CaSmFeO₄ (Aem2), wavelength: 193
functional: HSE06 with independent particles
absorption coefficient α at λ = 193 nm from the HSE06 band structure: 47.74 per μm
electronic dielectric constant ε∞ (HSE06, IPA): 4.08
constringence from HSE06 hybrid-functional bands: 26.0

Mg6In2N (P4/mmm), (100) surface
functional: DFT (r2SCAN)
γ_surf: 0.82 J/m2

Ba₄Cu₆ZnGe₄P₁₂ (I4̄3m)
functional: a learned potential, on a structure that the potential relaxed and DFT didn't
V_MLIP (MLIP-relaxed geometry, not DFT-relaxed): 19.07 A^3/atom
MLIP formation energy (MLIP-relaxed structure, no DFT relaxation): -0.441 eV per atom
MLIP energy above competing phases (MLIP-relaxed structure, no DFT relaxation): 95 meV/atom

Cd3Te2S (P3m1), (11-20) surface
functional: r²SCAN+rVV10
ionization energy: 5.65 eV

Ta₂MoCN₂ (P3m1)
functional: DFT (PBEsol)
total magnetic moment per atom: 0.00 Bohr magnetons per atom

Bi₂AsTe₂SI₃ (101̄6) (P3m1)
functional: r²SCAN+rVV10
remark: perhaps lowered by a distortion
γ_surf: 0.34 J/m2

KVCl6 (C2/c), (110) surface
functional: r²SCAN+rVV10
remark: may be polar
γ_surf: 0.21 J/m2

Al₂BiSb₂ (P3m1)
functional: DFT (r2SCAN)
average volume per atom: 31.0 A^3/atom

CaScTaNbO3N3 (R3), (0001) surface
functional: DFT (r2SCAN)
remark: may be polar
γ_surf: 1.66 J/m2

Sc₄In₂O₉ (P3̄c1)
functional: hybrid DFT (HSE06)
total magnetic moment per atom: 0.00 Bohr magnetons per atom

PdPt4S5 (P42/mmc)
functional: DFT (r2SCAN)
shear modulus: 32 GPa
E: 90 GPa

NaInSb₂ (P2₁)
functional: AMSET without the carriers' screening of phonons (r²SCAN's bands fitted to HSE06's, with spin-orbit coupling)
hole mobility at 600 K (AMSET): 26 cm²/(V s)
AMSET-calculated p-type power factor maximized over carrier concentration at 600 K: 17.1 μW/(cm K²)
p-type Seebeck coefficient S (10¹⁹ cm⁻³, 600 K, AMSET): 365 uV/K
p-type zT_max at 600 K for an assumed κ_lat: 0.48
hole drift mobility along the second-best axis at T = 600 K from AMSET: 27 cm²/(V s)
inverse hole lifetime due to polar phonons in the impurity-free crystal at 600 K: 85.2 per ps

YSi₃O (P3̄m1)
functional: DFT (r2SCAN)
enthalpy of formation: -1.38 eV per atom

Pt₂TeSe₂ (R3̄m)
functional: vdW-DF3-opt2
ρ: 10.44 g/cc
E_compound − E_competing phases: 37 meV/atom
N(EF): 0.30 per eV per atom

Ta4FeP (P4/mcc)
functional: DFT (r2SCAN)
incompressibility: 230 GPa

Na₃CaCrRe₃B₈P₁₆ (R3m), temperature: 300
functional: DFT (r2SCAN)
lattice thermal conductivity along the c axis at 300 K (BTE, r2SCAN): 4.28 W/m·K